First-principles data

We ran r2SCAN shifted to the HSE06 gap on SrAlSiN₃ (P2₁, #4) and found that its onset of direct absorption at 1 per μm is 5.19 eV, its calculated onset above band gap is 0.58 eV, its onset of direct absorption at 10 per μm is 5.40 eV, its direct absorption at 589 nm is 0.00 per μm and its efficiency of an ideal solar cell 0.5 μm thick by direct absorption is 0.0 %.

We ran r2SCAN shifted to the HSE06 gap on GaZr₂(PO₄)₃ (R3̄c, #167) and found that its onset of direct absorption at 1 per μm is 5.77 eV, its calculated onset above band gap is 0.03 eV, its onset of direct absorption at 10 per μm is 5.86 eV, its direct absorption at 589 nm is 0.00 per μm and its efficiency of an ideal solar cell 0.5 μm thick by direct absorption is 0.0 %.

We ran r2SCAN+U shifted to the HSE06 gap on double perovskite Ca₂CrSbO₆ and found that its onset of direct absorption at 1 per μm is 4.10 eV, its calculated onset above band gap is 0.51 eV, its onset of direct absorption at 10 per μm is 5.46 eV, its direct absorption at 589 nm is 0.00 per μm and its efficiency of an ideal solar cell 0.5 μm thick by direct absorption is 0.1 %.

We ran r2SCAN+rVV10 shifted to the HSE06 gap on K₂TlScBr₆ (R3, #146) and found that its onset of direct absorption at 1 per μm is 4.07 eV, its calculated onset above band gap is 0.09 eV, its onset of direct absorption at 10 per μm is 4.11 eV, its direct absorption at 589 nm is 0.00 per μm and its efficiency of an ideal solar cell 0.5 μm thick by direct absorption is 0.0 %.

When Li₄CrW₂SbO₁₂ (P1, #1) is calculated with r2SCAN+U shifted to the HSE06 gap, the onset of direct absorption at 1 per μm is 3.45 eV, the calculated onset above band gap is 0.68 eV, the onset of direct absorption at 10 per μm is 4.08 eV, the direct absorption at 589 nm is 0.00 per μm and the efficiency of an ideal solar cell 0.5 μm thick by direct absorption is 1.7 %.

When Rb₄Ca₃Cl₁₀ (I4/mmm, #139) is calculated with r2SCAN+rVV10 shifted to the HSE06 gap, the onset of direct absorption at 1 per μm is 6.56 eV, the calculated onset above band gap is 0.22 eV, the onset of direct absorption at 10 per μm is 7.26 eV, the direct absorption at 589 nm is 0.00 per μm and the efficiency of an ideal solar cell 0.5 μm thick by direct absorption is 0.0 %.

When orthorhombic NaClO₄ is calculated with r2SCAN shifted to the HSE06 gap, the onset of direct absorption at 1 per μm is 9.14 eV, the calculated onset above band gap is 1.25 eV, the onset of direct absorption at 10 per μm is 9.32 eV, the direct absorption at 589 nm is 0.00 per μm and the efficiency of an ideal solar cell 0.5 μm thick by direct absorption is 0.0 %.

When (N₂H₅)₄(P₄O₁₂) (P1̄, #2) is calculated with r2SCAN+rVV10 shifted to the HSE06 gap, the onset of direct absorption at 1 per μm is 7.53 eV, the calculated onset above band gap is 0.59 eV, the onset of direct absorption at 10 per μm is 8.79 eV, the direct absorption at 589 nm is 0.00 per μm and the efficiency of an ideal solar cell 0.5 μm thick by direct absorption is 0.0 %.

When C₈H₁₂N₂S₂Zn₂ (Cmc2₁, #36) is calculated with r2SCAN+rVV10 shifted to the HSE06 gap, the onset of direct absorption at 1 per μm is 4.43 eV, the calculated onset above band gap is 0.13 eV, the onset of direct absorption at 10 per μm is 4.87 eV, the direct absorption at 589 nm is 0.00 per μm and the efficiency of an ideal solar cell 0.5 μm thick by direct absorption is 0.0 %.

When Ba₂CaUO₆ (P2₁/c, #14) is calculated with r2SCAN shifted to the HSE06 gap + SOC, the onset of direct absorption at 1 per μm is 4.09 eV, the calculated onset above band gap is 0.27 eV, the onset of direct absorption at 10 per μm is 5.50 eV, the direct absorption at 589 nm is 0.00 per μm and the efficiency of an ideal solar cell 0.5 μm thick by direct absorption is 0.1 %.

When MnGe2I6 (P-31m) is calculated with r2SCAN+U+rVV10 shifted to the HSE06 gap, the onset of direct absorption at 1 per μm is 3.17 eV, the calculated onset above band gap is 0.14 eV, the onset of direct absorption at 10 per μm is 3.31 eV, the direct absorption at 589 nm is 0.00 per μm and the efficiency of an ideal solar cell 0.5 μm thick by direct absorption is 3.1 %.

When HfZrON2 (I4mm) is calculated with r2SCAN shifted to the HSE06 gap, the onset of direct absorption at 1 per μm is 3.19 eV, the calculated onset above band gap is 0.35 eV, the onset of direct absorption at 10 per μm is 3.51 eV, the direct absorption at 589 nm is 0.00 per μm and the efficiency of an ideal solar cell 0.5 μm thick by direct absorption is 2.5 %.

We ran r2SCAN+U shifted to the HSE06 gap on CsKUF6 (P312) and found that its onset of direct absorption at 1 per μm is 6.49 eV, its calculated onset above band gap is 2.91 eV, its onset of direct absorption at 10 per μm is 6.61 eV, its direct absorption at 589 nm is 0.00 per μm and its efficiency of an ideal solar cell 0.5 μm thick by direct absorption is 0.0 %.

We ran r2SCAN+rVV10 shifted to the HSE06 gap on C₁₂H₁₄N₂O₂S₂ (P1̄, #2) and found that its onset of direct absorption at 1 per μm is 3.71 eV, its calculated onset above band gap is 0.01 eV, its onset of direct absorption at 10 per μm is 3.75 eV, its direct absorption at 589 nm is 0.00 per μm and its efficiency of an ideal solar cell 0.5 μm thick by direct absorption is 0.5 %.

We ran r2SCAN+U shifted to the HSE06 gap on CuMgMn3O8 (C2/m) and found that its onset of direct absorption at 1 per μm is 3.41 eV, its calculated onset above band gap is 0.35 eV, its onset of direct absorption at 10 per μm is 4.55 eV, its direct absorption at 589 nm is 0.00 per μm and its efficiency of an ideal solar cell 0.5 μm thick by direct absorption is 1.4 %.

We ran r2SCAN shifted to the HSE06 gap on KYTiO₄ (Pbcm, #57) and found that its onset of direct absorption at 1 per μm is 4.26 eV, its calculated onset above band gap is 0.23 eV, its onset of direct absorption at 10 per μm is 5.50 eV, its direct absorption at 589 nm is 0.00 per μm and its efficiency of an ideal solar cell 0.5 μm thick by direct absorption is 0.0 %.